{"formula": "BiCrO3", "sg": "C2/c, no. 15", "xc": "r2SCAN with spin-orbit coupling in second variation", "orbital moment mL of the most magnetic atom calculated with r²SCAN [μ_B]": -0.035}
{"formula": "MnCr2VTe6", "sg": "I4_1/amd, no. 141", "xc": "r2SCAN with spin-orbit coupling in second variation", "orbital moment mL of the most magnetic atom calculated with r²SCAN [μ_B]": 0.034}